Calculated properties

We ran r²SCAN on the LaY₅As₆ (010) surface in No. 12 (film thickness 18.5 Å) and found that its electron work function is 3.93 eV.
We ran MS1 on the (11-20) surface of LaAuSi in P-6m2 (8.6 Å film) and found that its electron work function is 3.48 eV.
We ran LDA on the (110) surface of Nb8Rh in I4/mmm (20.5 Å film) and found that its electron work function is 4.36 eV.
We ran HSE06 on the (100) surface of LaFeCN in P4/nmm (5.4 Å film) and found that its electron work function is 2.75 eV.
We ran GGA-PBEsol on the (100) surface of TiMn2Ga5 in I4/mmm (3.8 Å film) and found that its electron work function is 4.49 eV.
When the (110) surface of CaPb in P4/mmm (12.6 Å film) is calculated with r²SCAN, the electron work function is 3.24 eV.
When the (11-20) surface of BaHfAu2Ga2 in P-6m2 (6.7 Å film) is calculated with HISS+SOC, the electron work function is 3.37 eV.
We ran GGA-PBEsol on the ordered NiGe₀.₂₅Si₀.₇₅ (010) surface in No. 31 (film thickness 10.4 Å) and found that its electron work function is 4.92 eV.
We ran GGA-PBEsol on the MgZr₃Pt₂PdAl₂ (110) surface in No. 38 (film thickness 5.2 Å) and found that its electron work function is 3.77 eV.
When a (0001) film of Fe7Ni2 (about 7 Å thick ({111} on the underlying cubic axes), with Mn for the outermost Fe) is calculated with optPBE-vdW, the electron work function is 3.84 eV.
We ran r²SCAN on the Nb₂NiGe₂ (100) surface in No. 12 (film thickness 4.3 Å) and found that its electron work function is 4.31 eV.
We ran HSEsol on the YCo₂Ge₂ (100) surface in No. 129 (film thickness 6.0 Å) and found that its electron work function is 4.05 eV.